At the r²SCAN level, La₃Pt₂O₇ (I4/mmm) shows a volume of 14 A^3/atom.

At the r2SCAN+D4 level, C₇F₉N (Fdd2) shows a formation energy from the elements of -1.2 eV per atom.

At the r2SCAN+D4 level, Mg₄ZnGa (P4/mmm) (uniaxial strain ∥ [100]: +3%) shows an electronic density of states near the Fermi level (within about 0.2 eV) of 0.334 states/eV per atom.

At the PET-OMat-S (machine-learned potential) level, Pb2MgZnSe4 (Pm) shows a formation energy from the elements of -0.7 eV per atom.

According to vdW-DF-C09, Cs₄HClBr₂ (P2/m) (remark: doubtful) has an electron effective mass of 1.15 mₑ.

According to M06-2X, RbCrTeO₆ (P312) (P = 15 GPa) has a largest atomic spin magnetic moment of 1.370 μ_B.

According to HSE06+D3(BJ), CuSnO₂ (C2/m) has a largest atomic spin magnetic moment of 0.709 μ_B.

According to PET-OMat-S (machine-learned potential), Zr5Tl (P-62m) (remark: without LO-TO splitting) has a highest-frequency Γ mode without LO–TO splitting of 177 cm⁻¹.

At the PBEsol level, Rb2NaP (P63/mmc) shows a bulk elastic modulus of 16 GPa.

According to MGGAC, Al₄SeS₃ (P1) (in the unit cell of Ga₄SeS₃) has a hole eff. mass (directional harmonic avg.) of 0.607 mₑ.

At the HSE06 level, MgV2O5 (Cmcm) (at 9 GPa) shows a largest atomic spin magnetic moment of 1.020 μ_B.

At the PBEsol level, Fe₇Ni (Cmmm) (+3.6% isotropic strain within the (001) plane) shows a volume of 11 A^3/atom.